Task: estimate the r2SCAN meta-GGA result for PbSi3C3Sn [Pm] ((001) in-plane biaxial strain of +2%).
Answer: V/N 16.4 Å^3/atom

Task: estimate the r2SCAN+rVV10 result for Co4NiTa [F-43m].
Answer: V/N 11.8 Å^3/atom

Q: What does DFT (PBEsol) give for CoCuPt8 [Cmmm]?
A: The V/N is 14.3 Å^3/atom.

Task: estimate the PET-OMAD-S+D3(BJ) (machine-learned potential) result for β-platinum dioxide (-1.5% [001] uniaxial strain).
Answer: V/N 10.4 Å^3/atom

Q: What does PET-OMAD-S (machine-learned potential) give for Pb2Ge2PAs3 [C2]?
A: The V/N is 25.4 Å^3/atom.

Task: estimate the HSE06+D3 result for SiNH6F [R3m].
Answer: V/N 10.2 Å^3/atom

Task: estimate the HISS result for CrV3Zr4Ge4 [C2/m] (pressurized to 15 GPa).
Answer: V/N 15.2 Å^3/atom

Task: estimate the DFT (PBEsol) result for InZr4AgC2 [P-6m2].
Answer: V/N 17.4 Å^3/atom